rev-vdW-DF2 run on HCOOH* dissociation into HCO* and OH* on Cl-precovered Mo(110) (8.9 Cl/nm²), slab area 1.12 × 10⁻¹⁴ cm² per cell (remark: not checked against measurements; the layer rearranges into a higher form than its reference, and a lower one may exist) finished: ΔE_rxn (species adsorbed separately) = -0.71 eV